DFT results

Task: estimate the AM05 result for Co3Ge2S2 (R-3m).
Answer: N(E) within ~0.2 eV of E_F 0.686 states/eV per atom, spin polarization ratio near the Fermi energy 3.10 % and largest single-site spin moment (m_max) 0.043 μB

Task: estimate the PBEsol result for WIr2Co (Amm2).
Answer: N(E) within ~0.2 eV of E_F 0.667 states/eV per atom, spin polarization ratio near the Fermi energy 2.47 %, G_H 184.3 GPa, Young's modulus E in the Hill approximation 470.5 GPa, largest single-site spin moment (m_max) 0.536 μB and VRH Poisson's ratio 0.276